Simulation summary

We ran r2SCAN+rVV10 on orthorhombic Si2Se (Cmcm, no. 63) and found that its density is 3.27 g/cm³, its energy above competing phases is 53 meV/atom and its cohesive energy is 4.31 eV/atom.